First-principles data

| Crystal | Case | Theory | Remark | (0/-1) charge transition level above the VBM of 4H-SiC [eV] |
|---|---|---|---|---|
| carbon dangling bond (C on a top-layer Si site, with three C neighbors) near the interface between SiO₂ and the polar faces of 4H-SiC (model 4) | distance from interface 1 1.1 Å, within 4H-SiC, (0001) Si-face in contact with SiO₂ | r2SCAN | one site in one model; one charge is only metastable; the same calculation in HSE06 failed its lab check | 2.87 |